Computed values

We ran DFT-r2SCAN on an O atom (bonded to 2 Ga and 1 Zn; 2.75 Å from the defect) at an O vacancy holding two H (charge +2; as one H on metal and a hydroxyl; the missing O was bonded to 1 Ga and 2 Zn; nearest metals Ga at 1.8 Å, Zn at 2.5 Å, Zn at 2.8 Å, In at 3.1 Å and Ga at 3.7 Å) in InGaZnO<sub>4</sub> (amorphous, low density, 4.75 g/cm³) (remark: not checked against measurements; a learned potential made the glass; without the cell's charged background, about 0.2 eV higher per unit of positive charge; with the core hole its sign may differ) and found that its initial-state O 1s core-level binding energy shift relative to the O average in the defect-free film is 1.46 eV and its defect-induced initial-state shift in the O 1s binding energy of the same atom is 0.22 eV.